Simulation summary

* TiO$_{2}$ with a rutile-type crystal structure, (101) film clamped to the lattice of SnO2, space group Pc, the ideal rutile cell's axes: r2SCAN+rVV10 (remark: this method missed its lab check; the cell is polar, so this may be a frozen ferroelectric's response; r2SCAN+rVV10 missed a lab check of how strain shifts anatase's soft mode; undoped rutile TiO2 comes out much too soft) a-axis soft-mode frequency 134 cm^-1, ω$_{soft}$ (E ∥ b) 214 cm^-1, frequency of the c-polarised soft phonon 134 cm^-1, fractional soft-mode contribution to ε$_{ion}$ along a 0.72, soft-mode fraction of the ionic dielectric constant along b 0.92, proportion of the ionic dielectric response along c arising from the soft phonon 0.80
* LaScO$_{3}$ perovskite, biaxially strained (001) film, ε = +3%, space group P21/m, pseudo-cubic frame with a ≤ b: LDA (remark: the same calculation in r2SCAN+rVV10 missed its lab check; r2SCAN+rVV10 missed a lab check of how strain shifts anatase's soft mode) a-axis soft-mode frequency 99 cm^-1, ω$_{soft}$ (E ∥ b) 120 cm^-1, frequency of the c-polarised soft phonon 147 cm^-1, fractional soft-mode contribution to ε$_{ion}$ along a 0.11, soft-mode fraction of the ionic dielectric constant along b 0.54, proportion of the ionic dielectric response along c arising from the soft phonon 0.17